Calculated properties

At the detailed balance with unit sticking on optB88-vdW//rev-vdW-DF2 level, SiF$_3$CH$_3$ on the Si-terminated (111) surface of NiSi$_2$ (remark: the same calculation in rev-vdW-DF2 missed its lab check on binding energies) shows a log10 of the desorption rate constant in s⁻¹ (200 °C) of 12.2, a log10 of the desorption rate constant in s⁻¹ (300 °C) of 12.6 and a log10 of the desorption rate constant in s⁻¹ (400 °C) of 12.9. At the DFT (r2SCAN) level, an O atom (neighbours Ga at 1.91 Å (which has 3 O), Zn at 1.95 Å (3 O), Zn at 2.06 Å (4 O), Zn at 2.14 Å (4 O); 2.7 Å from the defect) at an O vacancy (charge +1; the missing O was bonded to 2 Ga and 3 Zn; nearest metals Ga at 1.6 Å, Zn at 2.3 Å, Zn at 2.4 Å, Ga at 2.4 Å and Zn at 2.4 Å) in amorphous InGaZnO$_4$ with a low mass density of 5.53 g cm⁻³ (remark: not checked against measurements; a learned potential made the glass; this form is never the stable one in HSE06) shows an isotropic ¹⁷O hyperfine coupling of -88.0 MHz, a principal ¹⁷O hyperfine value (smallest in size) of -75.0 MHz, a principal ¹⁷O hyperfine value (middle in size) of -75.0 MHz and a principal ¹⁷O hyperfine value (largest in size) of -115 MHz. According to ωB97M-V//ωB97X-D3(BJ), the H⁻ + NO$_2$⁺ ion-pair channel of gas-phase HONO under electron impact (parent molecule: nitrous acid) (remark: not checked against measurements) has a thermochemical threshold energy at 0 K of 12.24 eV. At the HSE06 on r2SCAN+rVV10 geometries level, polar Pca2₁ Hf$_{0.5}$Zr$_{0.5}$O$_2$ containing Mn on 3.12% of cation sites together with compensating O-site vacancies on 1.56% of O sites (zero pressure, single Zr$_{16}$Hf$_{15}$MnO$_{63}$ SQS realization, uniform (no nucleation or domain walls) switching via Pbcm with through-plane O displacement past the cations) shows a theoretical band gap (at the transition state) of 3.68 eV. At the RPBE level, S substituting for Ni at the Σ3 (111)[1$\bar{1}$0] symmetric tilt grain boundary in NiAl with the CsCl structure (solute coverage of one atom per 0.57 nm²) (remark: not checked against measurements) shows a Rice-Wang change in the work of separation per solute atom (negative if embrittling) (solute at its most stable site on either fracture surface) of -2.94 eV. At the ωB97M-V//ωB97X-D3(BJ) level, the gas-phase dissociative electron attachment e⁻ + RhCp(CO)(N2) → Rh(CO)(N2)⁻ + Cp (remark: not checked against measurements; far from the other functionals) shows a thermochemical threshold energy at 0 K of 1.93 eV. At the rev-vdW-DF2 level, the band of the antisymmetric B-H stretch of BH2 bonded to Si (one mode per cell) at the reacting site after the step BH3(g) → BH2* + H* (at an adatom and the nearest rest atom (bare Si and bare Si)) on clean Si(111)-2×2 with adatoms (lateral cell size 1.5 nm²) (remark: the product may have lower forms) shows a harmonic wavenumber of 2582 cm-1. At the optB88-vdW//r2SCAN+rVV10 level, the reaction O-H* + HfCp(NMe2)3 → O-Hf(C5H5)(NMe2)2* + HNMe2 (HfCp(NMe2)3 = (cyclopentadienyl)tris(dimethylamido)hafnium) at a full inhibitor layer of trichloro(propyl)silane (bound by Si(nPr)Cl3 + H* → SiC3H7Cl2* + HCl; 2.5 per nm²) on amorphous HfO2 with 6.7 OH per nm² (1.19 nm² cell) (remark: not checked against measurements; a higher saddle may lie on the way; a spectator ligand has slipped on or left its metal; an unconfirmed saddle; one patch of a glass that a learned potential made) shows a transition-state energy (relative to the separated reactants) of 1.61 eV, an activation barrier (from the adsorbed state) of 2.69 eV and a shift of the transition-state energy by the inhibitor (inhibited less uninhibited surface, each at its best site) of 3.34 eV. According to DFT (r2SCAN), the interfacial carbon interstitial in coincidence-matched Al$_3$Sc(111)/Ti(0001) (area per solute 0.87 nm², surface cell ratio 1:4, relative rotation 0°, residual Ti strain -1.6% / -1.6%) (remark: not checked against measurements; an idealized interface, with no sites tried inside the Ti; a lower, rearranged form isn't counted; the conductor would break within itself first) has a free-surface segregation energy from an interstitial site in bulk Al3Sc (negative if bound) (solute on the Al3Sc fracture surface) of -0.63 eV. At the scalar-relativistic LDA level, a pair of neutral Ge and Tc atoms in vacuum (lowest state found, referenced to the free atoms) (remark: not checked against measurements) shows an interaction energy (0.7 Å apart) of 621.4 eV, an interaction energy (0.8 Å apart) of 372.8 eV, an interaction energy (0.9 Å apart) of 232.4 eV, an interaction energy (1 Å apart) of 146.5 eV, an interaction energy (1.1 Å apart) of 92.34 eV and an interaction energy (1.2 Å apart) of 57.94 eV. According to hybrid DFT (HSE06), H interstitial within a freestanding 2H-WS$_2$ monolayer (remark: the same atoms are lower as another defect; not checked against measurements) has a binding energy of the free neutral atom to the sheet (positive if bound) of 0.20 eV. At the r2SCAN+rVV10//rev-vdW-DF2 level, the reaction Al(C$_2$H$_5$)$_3$Cl* + CoCl* → Al(C$_2$H$_5$)$_2$Cl* + Co(C$_2$H$_5$)Cl* on the Al/Co-terminated CoAl(110) surface (remark: this method puts whole depositions too far uphill; the energy of spin polarization is rev-vdW-DF2's; the program warned about an electronic state; the slab's lower magnetic state isn't used) shows a reaction energy (each species adsorbed separately) of -0.21 eV. According to LAK on r2SCAN geometries, an O atom (neighbours Zn at 1.99 Å (which has 4 O), Ga at 2.06 Å (5 O), In at 2.22 Å (5 O), In at 2.39 Å (4 O); 3.49 Å from the defect) at an O vacancy holding one H (charge 0; as H on metal; the missing O was bonded to 1 In, 1 Ga and 1 Zn; nearest metals Zn at 1.9 Å, In at 2.2 Å, Ga at 2.9 Å, Zn at 3.3 Å and Zn at 3.7 Å) in amorphous In-Ga-Zn oxide (In:Ga:Zn = 1:3:2) (remark: not checked against measurements; a learned potential made the glass; this form is never the stable one in HSE06) has an isotropic ¹⁷O hyperfine coupling of -47.8 MHz, a principal ¹⁷O hyperfine value (smallest in size) of -37.7 MHz, a principal ¹⁷O hyperfine value (middle in size) of -37.9 MHz and a principal ¹⁷O hyperfine value (largest in size) of -67.8 MHz. According to r2SCAN+rVV10, a van der Waals heterostructure of monolayer SnS$_2$ on polar monolayer Ga$_2$Se$_3$ (α-In$_2$Se$_3$ structure) (1×1 on 1×1 cells, the polar layer strained to fit) (remark: not checked against measurements) has a biaxial strain of the α-In2Se3-type Ga2Se3 layer of -3.21 % and a biaxial strain of the SnS2 layer of 0.00 %. According to ωB97M-V//ωB97X-D3(BJ), gaseous OsBr3⁺ (triplet, cation of: osmium tribromide) (remark: the singlet is spin-contaminated, so the true gap is probably about twice this) has an electronic energy of the singlet relative to the triplet of 0.35 eV. At the r2SCAN ΔSCF on r2SCAN+rVV10 geometries level, a C atom (bonded to 2 H and 2 C; C-C 1.51 to 1.52 Å) of intact adsorbed BuSH on pristine Rh(111) (surface coverage 1.01 nm⁻²) (remark: not checked against measurements; at best metastable, as a reacted form is lower) shows a core-level C 1s binding-energy shift (relative to C bonded to 2 H and 2 C in gaseous BuSH, 1.52 and 1.53 Å from its heavy neighbours, after adding the adsorbate-free surface's work function) of -0.75 eV, an initial-state part of the C 1s shift (relative to C bonded to 2 H and 2 C in gaseous BuSH, 1.52 and 1.53 Å from its heavy neighbours, after adding the adsorbate-free surface's work function) of 1.44 eV and a final-state (screening) part of the C 1s shift (relative to C bonded to 2 H and 2 C in gaseous BuSH, 1.52 and 1.53 Å from its heavy neighbours, after adding the adsorbate-free surface's work function) of -2.19 eV. At the rev-vdW-DF2 level, the W_Ni substitutional defect 0.7 Å beneath the Ni-terminated (100) surface of δ-Ni$_2$Si (b < a < c setting) shows a height of W above the clean surface's top atoms of -0.75 Å, a displacement of W from the lattice site of 0.54 Å, a distance from W to the nearest Ni of 2.40 Å, a distance from W to the nearest Si of 2.46 Å, a Bader charge of W of 0.43 e and a largest displacement of a host atom of 1.16 Å. According to transition-state theory on r2SCAN+rVV10, the reaction [C6H6N]* + WCl5 → Cl* + [C6H6N]WCl4 at a full inhibitor layer of aniline (bound by aniline → C6H6N* + ½ H2; 4.5 per nm²) on TiN(100) (clean surface) (10 Pa gas pressure, 1.78 nm² cell) (remark: not checked against measurements; an inhibitor lifts off the surface, over an unknown barrier; from a constrained structure, not a true saddle; in the adsorbed product the ligand only bridges to the surface; with estimated vibrations) has a log10 of the reverse rate constant in s⁻¹ (400 °C) of 11.9. According to r2SCAN+rVV10, HfCl$_4$ on the fluorinated anatase TiO$_2$(101) surface, terminal F 5.2 nm⁻², bridging F 5.2 nm⁻² (molecular adsorbate, areal density 0.86 nm⁻²) has a deformation energy of the surface of 0.12 eV, a deformation energy of the adsorbate of 0.21 eV, an interaction energy of the deformed adsorbate and surface of -0.88 eV, a nonlocal dispersion term of the adsorption energy of -0.36 eV, a zero-point energy change on adsorption of 0.02 eV and a highest harmonic wavenumber of the adsorbate of 388 cm-1. According to DFT (r2SCAN), the C$_\text{O}$–Mg$_\text{Si}$ center in alpha-quartz silicon(IV) oxide (charge +1, C1 symmetry, atom: the defect's C, with 2 O and 1 Si as neighbours) has an on-site force constant (stiffest axis, with all other atoms held) of 44.7 eV/Å², an on-site force constant (middle axis, with all other atoms held) of 24.3 eV/Å² and an on-site force constant (softest axis, with all other atoms held) of 7.10 eV/Å². At the transition-state theory on HSE06-D3(BJ)//r2SCAN+rVV10 level, the reaction SiMe3(NMe2) → SiC4H12N* + CH3* (SiMe3(NMe2) = (dimethylamino)trimethylsilane) on pristine amorphous Al$_2$O$_3$ (10 Pa gas pressure, 1.11 nm² cell) (remark: r2SCAN+rVV10 missed its lab check on sticking probabilities; one patch of a glass that a learned potential made; with estimated vibrations) shows a log10 of the net rate per site in s⁻¹, ignoring competing reactions (150 °C) of 1.3, a log10 of the net rate per site in s⁻¹, ignoring competing reactions (250 °C) of 3.4, a log10 of the net rate per site in s⁻¹, ignoring competing reactions (350 °C) of 4.1 and a log10 of the net rate per site in s⁻¹, ignoring competing reactions (450 °C) of 3.5. At the DFT (r2SCAN) level, a Zn atom (bonded to 4 O; 4.00 Å from the defect) at an O vacancy holding one H (charge +1; as H on metal; the missing O was bonded to 1 In, 1 Ga and 1 Zn; nearest metals Ga at 1.8 Å, Zn at 1.9 Å, In at 2.2 Å, In at 3.5 Å and Ga at 3.5 Å) in amorphous In-Ga-Zn oxide (In:Ga:Zn = 2:1:2) (remark: not checked against measurements; a learned potential made the glass; without the cell's charged background, about 0.2 eV higher per unit of positive charge; with the core hole its sign may differ) shows an initial-state Zn 1s binding-energy shift (relative to its element's mean in the defect-free film) of 0.35 eV and an initial-state Zn 1s binding-energy shift (relative to the same atom without the defect) of 0.24 eV. At the harmonic transition-state theory on r2SCAN+rVV10//rev-vdW-DF2 level, the reaction BN* → B* + N* on Si-terminated tetragonal MoSi2(112) (remark: the same calculation in rev-vdW-DF2 missed its lab check on barriers; the surface itself rearranges) shows a log10 of the forward rate constant in s⁻¹ (200 °C) of -2.8, a log10 of the forward rate constant in s⁻¹ (300 °C) of -0.1 and a log10 of the forward rate constant in s⁻¹ (400 °C) of 1.9. At the r2SCAN-D4//PBE0-D3(BJ) level, the gas-phase reaction GaMe2(OiPr) → GaMe(OiPr) + Me (remark: not checked against measurements) shows a bond dissociation enthalpy at 298 K of 287.3 kJ/mol. At the HISS level, a Si dangling bond (backed by two Si and one O) with added NH2 near the interface of HfO2/SiO2 on Si(001) (interface 1 (SiO$_2$ on the upper Si(001) face), 0.6 Å into the Si) (remark: one site in one model; shallow levels aren't counted; a lower structure may be missing) shows a stable charge across the gap of Si of 0.00 e. According to r2SCAN ΔSCF on r2SCAN+rVV10 geometries, a Cl atom (bonded to 3 Ru of the surface) of reacted SnCl4 (split into Cl3Sn (on O and Ru) and Cl (on Ru)) on Ru(0001)-p(2×2)-O (θ = 1/4, hcp sites) (surface coverage 0.99 nm⁻²) (remark: its lab check passed, but had no case like this; other products may be lower) has a core-level Cl 2p3/2 binding energy (from the Fermi level, calibrated to one measured line) of 198.45 eV. According to HSE06 (relaxed in HSE06), N on O's site in amorphous In-Ga-Zn oxide (In:Ga:Zn = 10:1:1) (at an O site originally bonded to In at 2.09 Å, In at 2.15 Å, In at 2.26 Å, In at 2.42 Å, Fermi level at the conduction band minimum, against ½N2 and ½O2) (remark: a learned potential made the glass; not checked against measurements, and a related check on crystals missed; one site in one model) has a formation energy (charge 0) of 4.65 eV and a formation energy (charge -1) of 3.96 eV. According to PBE0-D3(BJ)//ωB97X-D3(BJ), the dissociative (e,2e) ionization of gas-phase BH(OH) to OH⁺ and neutral BH (remark: not checked against measurements) has a thermochemical threshold energy at 0 K of 18.78 eV. According to DFT (r2SCAN), polar orthorhombic (Pca21) ZrO2 with Se on 1.56% of the anion sites (zero stress, Zr$_{32}$O$_{63}$Se supercell, single domain, axis 1 ∥ long axis, axis 3 ∥ P (fluorite reference)) (remark: not checked against measurements) has an elastic constant C44 of 80 GPa, an elastic constant C55 of 80 GPa and an elastic constant C66 of 115 GPa. At the r2SCAN on r2SCAN+rVV10 geometries level, a Cl atom (in Cl3Si; bonded to Si; one of 3 alike) of the adsorbed product of the step N-H* + SiCl4 → N-SiCl3* + HCl on β-Si$_3$N$_4$ (0001) with surface densities of 6.0 nm⁻² for NH$_2$ and 6.0 nm⁻² for NH (surface coverage 0.67 nm⁻²) (remark: the product may have lower forms) shows a Bader charge of Cl (ground state) of -0.76 e, a Bader charge of Cl (with the core hole, counting its charge) of 0.02 e and an adsorbate's gain of Bader electrons with the core hole (which overstates the charge transfer) of 0.13. According to r2SCAN+rVV10, Ru_n (n = 2) on O-precovered Mo(110) (½ ML O in threefold hollows, 2×1 periodicity) (putative global minimum, including any reaction with the surface) (remark: this method missed its lab check; may include a change of the surface itself; it reacts with the surface, and a lower structure may well be missing) has a binding energy per atom against isolated adatoms (positive if bound) of 0.63 eV, an energy per atom relative to the bulk metal of 1.35 eV and a binding energy per atom against free atoms (positive if bound) of 5.32 eV. At the r2SCAN+rVV10//rev-vdW-DF2 level, the reaction Al(CH3CH(CH2)CH3)(Cp)* → Al(CH3CH(CH2)CH3)* + (Cp)* on Al/Sc-terminated Al3Sc(111) (remark: this method puts whole depositions too far uphill) shows a reaction energy (each species adsorbed separately) of -1.02 eV.